First-principles data

Formula & System & Method & Remark & Result \\
\hline
SnSSe (Se-Sn-S from the bottom) on GaSe bilayer with the GaSe layer on AbbA and the SnSSe layer on CaB sites & stacking written from the bottom layer up, anion sites capitalized, lattice mismatch fully accommodated by strain & rev-vdW-DF2 & not checked against measurements; sensitive to the choice of valence shells & energy relative to AbbA BcA stacking 3.25 meV per unit cell; interlayer spacing between the facing atomic planes 3.146 Å \\
HfSSe (Se-Hf-S from the bottom) on GaSe bilayer with the GaSe layer on AbbA and the HfSSe layer on CaB sites & stacking written from the bottom layer up, anion sites capitalized, lattice mismatch fully accommodated by strain & rev-vdW-DF2 & not checked against measurements; sensitive to the choice of valence shells & energy relative to AbbA BcA stacking 11.95 meV per unit cell; interlayer spacing between the facing atomic planes 3.206 Å \\
a bilayer of ZrSSe (Se-Zr-S from the bottom) on GaSe with its upper layer shifted 1/6 of the cell's long diagonal from AbbA AbC stacking & sites lettered from the bottom, anions in capitals, strained to a common lattice, AbbA BcA is at 1/3 & r2SCAN+rVV10 & not checked against measurements & energy relative to AbbA BcA stacking 46.50 meV per unit cell; interlayer spacing between the facing atomic planes 3.546 Å; electrostatic potential step (vacuum above minus below) -51.0 mV \\
bilayer of PtSSe (Se-Pt-S from the bottom) on GaS in AbbA AbC stacking & stacking written from the bottom layer up, anion sites capitalized, lattice mismatch fully accommodated by strain & HSE06-D3(BJ) on r2SCAN+rVV10 geometries & not checked against measurements; sensitive to the layer spacing, which this method didn't relax & energy relative to AbbA BcA stacking 112.17 meV per unit cell \\